compound  case  method  remark  lowest-energy charge state over the entire Si$_{0.75}$Ge$_{0.25}$ bandgap [e]
H_i near the SiO$_{2}$/Si$_{0.75}$Ge$_{0.25}$(110) interface, Si$_{0.75}$Ge$_{0.25}$ strained to Si  d = 5.2 Å from interface 2 into a-SiO$_{2}$, bonding: 1 O (q = +1), 1 Si (q = -1)  HISS  one site in one model; shallow levels aren't counted; its depth differs with its charge  1